We ran HSE06 on TiVF₆ (Fm-3m) and found that its calculated least direct gap is 1.81 eV and its density is 2.93 g/cm³.